Computed values

With r²SCAN+rVV10, we obtain for a neutral chlorine vacancy (V_Cl) in Rb4MgCl6 (space group R-3c) an E_vac (most electronegative element) of 4.93 eV and a change in net magnetic moment per vacancy of 1 μ_B.
With r2SCAN meta-GGA, we obtain for the (010) surface of monazite-type LaAsO4 (space group P21/c) a surface energy σ of 0.63 J/m^2.
Calculations on Hf15MoC16 (space group Im-3m) with r2SCAN meta-GGA yield a volume per atom of 12.3 Å³/atom.
Calculations on Ba16CuAl6TaSb8S40 (space group P1) with HSEsol yield a net magnetization of 0.00 μB/atom.
Calculations on Li3Ta2VO6 (space group Cmcm) with r2SCAN meta-GGA yield a volume per atom of 9.1 Å³/atom.
Calculations on the (3 1 0) surface of CaCeV2O8 (space group I-4m2) with r2SCAN meta-GGA (remark: may be polar) yield a surface energy σ of 0.69 J/m^2.
With r2SCAN meta-GGA, we obtain for Bi4Ga5Rh3O18 (space group P2) a density of 7.42 g/cc, a signed distance to the hull of all other phases (positive above) of 8 meV per atom and a cohesive energy of 4.56 eV per atom.
With r²SCAN+rVV10, we obtain for Pb8Tb18MnI18 (space group Cm) (remark: 4f moments left out) a net magnetization of 0.00 μB/atom.
Calculations on Y6GeV5O24 (space group I-4m2) with r²SCAN+U yield a calculated E_g of 0.14 eV.
With r2SCAN meta-GGA, we obtain for a helium interstitial (He_i) in anatase-type zirconia (remark: in a cell of 12 atoms) a binding energy E_b of one inserted He atom of -0.76 eV and a volume change on inserting one He atom of 1.3 Å3.
Calculations on the (1 3 0) surface of V3NiO (space group Cmcm) (spin-restricted) with r2SCAN meta-GGA yield a surface energy σ of 1.71 J/m^2.
With HSE06 hybrid DFT, we obtain for Na18AuV5Cl36 (space group P2/m) a volume per atom of 28.5 Å³/atom.
With DFT (PBEsol), we obtain for CsCr6Te8 (space group P-3) a bulk modulus K of 41 GPa.
Calculations on Cu3SeI2 (space group Imm2) with r2SCAN meta-GGA yield a bulk modulus K of 49 GPa.
With r2SCAN meta-GGA, we obtain for Ti5AlB8 (space group P63/mmc) a volume per atom of 9.8 Å³/atom.
With r²SCAN+U, we obtain for Cu5AuGe5BO18 (space group P1) an enthalpy of formation of -1.40 eV per atom.
With r2SCAN meta-GGA, we obtain for the (0001) surface of Ti2TaC2N (space group P63/mmc) a surface energy σ of 2.70 J/m^2.
Calculations on Fe4Pt3Ga (space group I4/mmm) with r2SCAN meta-GGA yield a net magnetization of 1.60 μB/atom.
Calculations on the (2 0 1) surface of Pd5Cu2Ge (space group Pbam) with r2SCAN meta-GGA yield an electron work function of 4.87 eV.
Calculations on Cu2SiTe3 (space group Cc) with r2SCAN meta-GGA yield a bulk modulus K of 58 GPa.
With r2SCAN meta-GGA, we obtain for BaCaH4 (space group P4/nmm) an electronic contribution to the dielectric constant from r2SCAN of 3.87.
With r²SCAN+rVV10, we obtain for Hg4CdTe5 (space group P3m1) a net magnetization of 0.00 μB/atom.
With r²SCAN+rVV10, we obtain for PdSiSe3 (space group Pnnm) an enthalpy of formation of -0.41 eV per atom.
With r2SCAN meta-GGA, we obtain for Hf2SbAs (space group Amm2) an enthalpy of formation of -0.81 eV per atom.